Computed values

compound	symmetry	system	method	average nearest-neighbor distance [Å]	film thickness (nucleus to nucleus) [Å]	min. internuclear distance [Å]
hexagonal close-packed lutecium	-	(11$\bar{2}$0) face, thickness t = 7.0 Å	DFT (PBE)	3.319	5.118	3.287
VAu$_4$	No. 87	(110) face, thickness t = 13.6 Å	DFT (PBEsol)	2.763	12.45	2.699